| formula | system | functional | remark | result |
|---|---|---|---|---|
| Ir(CH3C(O)CHC(CH2)O)(acac)2 adsorbed on Al/Ir-terminated IrAl(110) | acac: acetylacetonate | rev-vdW-DF2 | - | net charge of the adsorbed species by Bader analysis -2.80 e; work-function difference between the surface with and without the adsorbate, one adsorbate per 1.79 nm² -1.00 eV; harmonic ν$_{max}$ of the adsorbate 3096 cm-1 |
| I2 adsorbed on hydroxylated α-Al2O3(0001), with 15.3 bridging OH per nm² | coverage 0.73 per nm², intact | r2SCAN+rVV10 | - | net charge of the adsorbed species by Bader partitioning -0.10 e; adsorption-induced vacuum level shift 0.86 eV |
| CCHCHCHCCHCH$_2$CO(ads) on Rh(111) | - | rev-vdW-DF2 | - | net charge of the adsorbed species by Bader analysis -0.88 e; work-function difference between the surface with and without the adsorbate, one adsorbate per 1.01 nm² -0.94 eV; harmonic ν$_{max}$ of the adsorbate 3065 cm-1 |
| N$_2$ at the mono-H-terminated Si(111) surface, one H per topmost Si | molecularly adsorbed at 0.87 per nm² | r2SCAN+rVV10 | - | net charge of the adsorbed species by Bader partitioning -0.01 e; adsorption-induced vacuum level shift -0.01 eV |
| MoO2(CH3C(O)CHC(CH2)O)(acac) adsorbed on Mo(321) | acac: acetylacetonate | rev-vdW-DF2 | - | net charge of the adsorbed species by Bader analysis -4.19 e; work-function difference between the surface with and without the adsorbate, one adsorbate per 1.67 nm² -0.26 eV; harmonic ν$_{max}$ of the adsorbate 3072 cm-1 |
| HfCp2Cl2 adsorbed on hydroxylated anatase TiO2(001), with 4.7 terminal OH per nm² | molecularly adsorbed at 0.78 per nm² | r2SCAN+rVV10 | the real surface's reconstruction is left out | net charge of the adsorbed species by Bader partitioning 0.06 e; adsorption-induced vacuum level shift -0.16 eV |
| Ta(CH$_3$OH)(CH$_3$O)(NH) adsorbed on the N termination of epsilon-TaN(10-11) | - | rev-vdW-DF2 | - | net charge of the adsorbed species by Bader analysis -0.19 e; work-function difference between the surface with and without the adsorbate, one adsorbate per 1.12 nm² -1.25 eV; harmonic ν$_{max}$ of the adsorbate 3321 cm-1 |
| atomic H adsorbed on Si-terminated C54-TiSi2(111) precovered with 8.8 Br per nm² | 1.36 nm² surface supercell | rev-vdW-DF2 | the surface itself rearranges; the layer has a lower arrangement that the search missed; the search may have missed a lower arrangement of the layer; may include a further rebuilding of the surface; the layer is metastable | net charge of the adsorbed species by Bader analysis -0.62 e; ΔWF on adsorption 0.03 eV; harmonic ν$_{max}$ of the adsorbate 1436 cm-1 |
| SiN(C(CH3)(NCH(CH3)2))(CH(CH3)2) adsorbed on Co/Si-terminated CoSi2(110) | - | rev-vdW-DF2 | - | net charge of the adsorbed species by Bader analysis 0.15 e; work-function difference between the surface with and without the adsorbate, one adsorbate per 1.62 nm² -1.19 eV; harmonic ν$_{max}$ of the adsorbate 3161 cm-1 |
| Ir(CH2CHCH2)2 adsorbed on Si-terminated IrSi(011) (axes b < a < c) | - | rev-vdW-DF2 | - | net charge of the adsorbed species by Bader analysis -0.95 e; work-function difference between the surface with and without the adsorbate, one adsorbate per 1.57 nm² -0.54 eV; harmonic ν$_{max}$ of the adsorbate 3123 cm-1 |
| P2 surface species on a NbSi$_2$(10-12) slab with silicon termination | - | rev-vdW-DF2 | the surface itself rearranges | net charge of the adsorbed species by Bader analysis -1.48 e; work-function difference between the surface with and without the adsorbate, one adsorbate per 1.53 nm² -0.06 eV; harmonic ν$_{max}$ of the adsorbate 342 cm-1 |
| SiCH3 adsorbed on Co/Si-terminated CoSi(100) | - | rev-vdW-DF2 | - | net charge of the adsorbed species by Bader analysis 0.35 e; work-function difference between the surface with and without the adsorbate, one adsorbate per 1.17 nm² -0.36 eV; harmonic ν$_{max}$ of the adsorbate 3032 cm-1 |
| CH$_3$CHCHCH$_2$(ads) on Ru(10-15) | - | rev-vdW-DF2 | - | net charge of the adsorbed species by Bader analysis -0.25 e; work-function difference between the surface with and without the adsorbate, one adsorbate per 1.35 nm² -0.42 eV; harmonic ν$_{max}$ of the adsorbate 3058 cm-1 |
| SiH2SiH2 adsorbed on Ni-terminated δ-Ni2Si(100) (axes b < a < c) | - | rev-vdW-DF2 | - | net charge of the adsorbed species by Bader analysis 0.21 e; work-function difference between the surface with and without the adsorbate, one adsorbate per 1.05 nm² -0.04 eV; harmonic ν$_{max}$ of the adsorbate 2097 cm-1 |
| MoO adsorbed on Si-terminated tetragonal MoSi2(112) precovered with 12.1 O per nm² | 1.24 nm² cell | rev-vdW-DF2 | the surface itself rearranges; the layer rearranges into a higher form than its reference, and a lower one may exist; an adsorbed atom has sunk below the surface; the layer has a lower arrangement that the search missed; may include a further rebuilding of the surface | net charge of the adsorbed species by Bader analysis -0.62 e; ΔWF on adsorption 0.20 eV; harmonic ν$_{max}$ of the adsorbate 675 cm-1 |
| WCl$_5$ on α-cristobalite SiO$_2$(101) with 2.4 trimethylsiloxy and 2.4 OH groups per nm² | molecularly adsorbed at 0.61 per nm² | r2SCAN+rVV10 | distant slab atoms move, so it may depend on the cell's size; one of several forms of this termination | net charge of the adsorbed species by Bader partitioning -0.07 e; adsorption-induced vacuum level shift 0.45 eV; adsorbate spin magnetic moment from Hirshfeld partitioning (absolute value) 0.97 Bohr magnetons |